First-principles data

formula  space group  case  theory  vacuum work function [eV]
MnP (manganese phosphide)  Pnma  (001) slab, film 11.6 angstroms in thickness  WC  4.95
Ni2MgSn  Fm-3m  (110) surface, 6.5 Å film  DFT-PBEsol  4.32
NiCu2  Immm  (100) surface, 6.2 Å film  DFT-r2SCAN  4.50
aluminum gallium arsenide AlGaAs2  P4/mmm  (110) slab, film 13.4 angstroms in thickness  SCAN  4.80